formula  space group  theory  spread of the superconducting gap over the Fermi surface in r2SCAN, with any correction for spin-orbit coupling [%]  London penetration depth without defects in r2SCAN, with any correction for spin-orbit coupling [nm]  coherence length without defects in r2SCAN, with any correction for spin-orbit coupling [nm]  product of λ and the phonons' mean square energy in r2SCAN, with any correction for spin-orbit coupling [meV²]  logarithmic mean energy of the phonons that couple in r2SCAN, with any correction for spin-orbit coupling [meV]  thermodynamic critical field at 0 K [mT]
tetragonal TcNb8  I4/mmm  r2SCAN  33  45  21  347  12.5  247